First-principles data

| compound | symmetry | case | functional | remark | result |
|---|---|---|---|---|---|
| In₂O₃ in the amorphous phase | - | O atom (bonded to 3 In at 2.04 to 2.10 Å) (the highest in coupling of 3 such), undefected host, quenched structure no. 1 | LAK on r2SCAN geometries | such values missed their lab check; a learned potential made the glass | quadrupole coupling C_Q of ¹⁷O 4.58 MHz |
| the reaction RhO(chd)* → Rh(chd)* + O* on Rh(111) | - | chd: 1,3-cyclohexadiene | optB88-vdW//rev-vdW-DF2 | this method puts whole depositions too far uphill | reaction energy (each species adsorbed separately) -0.15 eV |
| gaseous trifluoroacetic acid (CF3COOH) | - | O atom (bonded to H and C), single molecule in vacuum | r2SCAN ΔSCF on r2SCAN+rVV10 geometries | - | core-level O 1s binding energy (from the vacuum level, calibrated to one measured line) 541.36 eV; core-level O 1s binding-energy shift (relative to O bonded to 2 H in gaseous H2O) 1.46 eV; initial-state part of the O 1s shift (relative to O bonded to 2 H in gaseous H2O) 2.46 eV; final-state (screening) part of the O 1s shift (relative to O bonded to 2 H in gaseous H2O) -1.00 eV |
| amorphous InGaZnO4 (cooled at 270 K/ps) | - | 24 Zn atoms, defect-free, quenched sample 3 | r2SCAN | not checked against measurements; a learned potential made the glass | standard deviation over atoms of the initial-state Zn 1s shift 0.37 eV; lowest initial-state Zn 1s binding-energy shift (relative to their mean) -0.76 eV; highest initial-state Zn 1s binding-energy shift (relative to their mean) 0.82 eV |
| Ir (iridium) | #225 | unsupported (100) film with a thickness of 0.96 nm, made, thickness 5 ML, temperature 300 K, current direction [011] | r2SCAN | not checked against measurements | ballistic conductance per width 20.8 G₀/nm; ballistic conductance per cross-sectional area 1.67 ×10¹⁵ S/m²; ratio to the bulk's ballistic conductance per area 0.832; ratio to the bulk's conductivity (at the same constant relaxation time) 0.711 |
| PSG with a cation fraction P/(P + Si) of 1/9 (model Si₃₂P₄O₇₄) | - | one HF molecule, bottleneck geometry for a single cell: centre to nearest atom of the empty glass 2.12 Å, shortest guest–glass separation H···O 1.96 Å | transition-state theory on r2SCAN+rVV10 | not checked against measurements; the glass is a bond-switching model; a lower path may be missing; uncertain by an order of magnitude or more; a real film may be far more permeable | log10 of the permeability in mol/(m s Pa) (that cell's, dilute gas, 200 °C) -13.9; log10 of the permeability in mol/(m s Pa) (that cell's, dilute gas, 400 °C) -14.0; log10 of the permeability in mol/(m s Pa) (that cell's, dilute gas, 900 °C) -14.1 |
| gas-phase dissociative electron attachment e⁻ + TaCl5(NHMe2) → TaCl4(NHMe2) + Cl⁻ | - | - | r2SCAN-D4//ωB97X-D3(BJ) | not checked against measurements | thermochemical threshold energy at 0 K 0.29 eV |
| adsorbate-free Mo (110) facet | - | N atom (bonded to H and 2 C, and to Mo of the surface) of intact adsorbed imidazole, adsorbed at a surface density of 0.89 × 10¹⁴ per cm² | r2SCAN on r2SCAN+rVV10 geometries | - | Bader charge of N (ground state) -1.17 e; Bader charge of N (with the core hole, counting its charge) -1.21 e; adsorbate's gain of Bader electrons with the core hole (which overstates the charge transfer) 0.73 |
| gadolinium- and titanium-doped Pca2_1 ZrO₂ with the two dopants on 12.5% and 6.25% of the cation sites respectively and 3.12% of the O sites vacant for charge compensation | - | σ = 0, Zr₂₆Gd₄Ti₂O₆₂ SQS (one configuration), homogeneous P reversal through P4_2/nmc | r2SCAN+rVV10 | not checked against measurements; the polar phase is strongly distorted; the tetragonal structure is distorted; the reversed state isn't stable | barrier to reach the tetragonal phase 26.0 meV per formula unit |
| L12 scandium trialuminide | #221 | Mg_Sc center | RPBE | not checked against measurements | isotropic principal value of the elastic dipole (positive if it expands the crystal) 1.1 eV |
| hydroxylated α-cristobalite SiO₂(101) (4.9 OH/nm², single silanols) | - | etch step (*O)3SiBr + HF(g) → (*O)3SiF + HBr(g) (HF replacing Br), periodic slab with a lateral area of 1.63 nm² | r2SCAN+rVV10 | - | Si-F distance at the transition state (a bond that the reaction forms) 1.93 Å; Br-H distance at the transition state (a bond that the reaction forms) 1.85 Å; F-H distance at the transition state (a bond that the reaction breaks) 1.02 Å; Si-Br distance at the transition state (a bond that the reaction breaks) 2.70 Å |
| SiClI₃(ads) → SiClI₂(ads) + I(ads) on C54-TiSi₂(131) (Si/Ti termination, a < b < c) | - | - | RPBE//rev-vdW-DF2 | it probably has a faster way to split; no saddle, as the path falls straight to the products; a reactant or product has no intact minimum | energy of the proposed path's top relative to the gas-phase reactant -1.13 eV |
| diamond cubic silicon | #227 | Nᵢ–Oᵢ pair, minimum-energy configuration at every charge state | r2SCAN | - | lowest principal value of the elastic dipole (positive if it expands the crystal) (charge +1, Fermi level at the valence band top) -3.9 eV; middle principal value of the elastic dipole (positive if it expands the crystal) (charge +1, Fermi level at the valence band top) 7.2 eV; highest principal value of the elastic dipole (positive if it expands the crystal) (charge +1, Fermi level at the valence band top) 20.8 eV |
| aqueous [Fe(NH3)2(OH)(H2O)3]²⁺ | - | octahedral, sextet | ωB97M-V/SMD//B3LYP-D4 with 12 explicit outer waters | - | total intrinsic atomic orbital charge on the outer waters 0.40 e |
| Si–Ge hydrolysis (cluster: SiHF₂-GeH₃, model for: SiGe, reagent and solvent: water) | - | 3 additional explicit water molecules, pure water, associative mechanism | ωB97M-V/SMD//B3LYP-D4 | this method missed its lab check; ωB97M-V's barriers for Ge and SiGe are far above those from measured etch rates | gas-phase electronic part of the Gibbs energy barrier at 25 °C 131.9 kJ/mol; continuum solvation part of the Gibbs energy barrier at 25 °C -105.2 kJ/mol; zero-point part of the Gibbs energy barrier at 25 °C -1.5 kJ/mol; thermal enthalpy part of the Gibbs energy barrier at 25 °C 1.9 kJ/mol; entropic (-TΔS) part of the Gibbs energy barrier at 25 °C 36.0 kJ/mol |
| 4H-silicon carbide | - | Pb_Si center, 4H phase, 1×10^20 cm^-3 neutral defects on hexagonal Si sites, average over crystal directions | r2SCAN + T-matrix and Boltzmann transport | this method missed its lab check | lattice thermal conductivity at 300 K (free paths limited by boundaries to 20 nm) 26.1 W/(m K); lattice thermal conductivity at 300 K (free paths limited by boundaries to 100 nm) 56.5 W/(m K); lattice thermal conductivity at 300 K (free paths limited by boundaries to 1000 nm) 86.7 W/(m K) |
| adsorbate-free Ru (0001) facet | - | O atom (in C4CrO4; bonded to C, and to Ru of the surface; O-C 1.22 Å, O-surface Ru 2.19 Å) of reacted Cr(CO)6 (split into C4CrO4 (on Ru) and 2 × CO (on Ru)), adsorbed at a surface density of 0.99 × 10¹⁴ per cm² | r2SCAN+rVV10 | other products may be lower | height above the adsorbate-free surface's top heavy atom 2.2 Å |
| SnO₂ (P42/mnm) doped on the Sn site at an atomic ratio Sb/(Sb+Sn) of 6.25% (1.7×10²¹ cm⁻³) | - | periodically repeated neutral dopants, lattice constants fixed at the undoped r2SCAN values, no SOC | HSE06 on r2SCAN geometries | not checked against measurements | number of free electrons per dopant 1; calculated band gap of the undoped host 2.827 eV |
| Ni vacancy on Al/Ni-terminated D513 Ni2Al3(11-20) | - | ideal, unreconstructed surface | r2SCAN + transition-state theory with r2SCAN vibrations | this method missed its lab check on pure metals' adatoms; a lower path may exist; this ideal face wouldn't be stable in equilibrium | log10 of the defect's own diffusion coefficient in cm²/s at 300 °C (along [001]) -19.0; log10 of the surface mass-transport diffusivity δD in cm³/s at 100 °C (along [001], stoichiometric crystal) -39.9; log10 of the surface mass-transport diffusivity δD in cm³/s at 300 °C (along [001], stoichiometric crystal) -29.1; log10 of the surface mass-transport diffusivity δD in cm³/s at 400 °C (along [001], stoichiometric crystal) -26.1 |
| the reaction Al(CH3)F2* → Al(CH3)F* + F* on Al-terminated Al3Ti(110) | - | - | rev-vdW-DF2 | this method missed its lab check | activation barrier from the adsorbed reactant 0.59 eV; energy of the transition state relative to the gas-phase reactant -1.26 eV |
| indium gallium oxide (amorphous, 3 In per 1 Ga) | - | O atom (neighbours In at 2.05 Å (which has 5 O), In at 2.09 Å (6 O), In at 2.25 Å (6 O), In at 2.47 Å (6 O)), quenched sample #1, defects: none, rearranged to lower energy, broadening: 1 eV, energy calibration: measured ZnO peak | LAK with a full core hole on r2SCAN geometries | such values missed their lab check; a learned potential made the glass | onset of the O K-edge absorption (where the cross-section reaches 0.25 Mb) 531.42 eV; centroid of the O K-edge absorption (over 528 to 548 eV) 538.39 eV; peak energy of the O K-edge absorption (1st of 3 peaks) 533.1 eV; peak energy of the O K-edge absorption (2nd of 3 peaks) 537.4 eV; peak energy of the O K-edge absorption (3rd of 3 peaks) 540.7 eV |
| CoSi₂ (cobalt disilicide) | #225 | slip by 1/2[11̄0] on the (111) plane, slip between atomic layers 1.49 Å apart, 2% in-plane biaxial compression | RPBE on r2SCAN geometries | not checked against measurements | unstable stacking fault energy (also relaxed sideways) 1508 mJ/m² |
| wurtzite GaN co-doped with Li (2.08% of cation sites) and Si (4.17% of cation sites) | - | zero pressure, one Ga₄₅Si₂LiN₄₈ SQS, single-domain state | r2SCAN | not checked against measurements | elastic constant C11 357 GPa; elastic constant C12 129 GPa; elastic constant C13 93 GPa; elastic constant C33 392 GPa; elastic constant C44 97 GPa |
| ordered Si₀.₅Ge₀.₅ | #216 | recoil event initiated on the silicon sublattice, 11.9 eV PKA bonded to 4 Ge, 144-atom supercell, 0 K, recoil along [-1 1 0.2], 43° from the direction to a bonded neighbor, impact parameter 0.5 Å relative to the Si atom 3.9 Å ahead, single trajectory | PBEsol on r2SCAN geometries | not checked against measurements | energy stored in the relaxed damage 5.49 eV |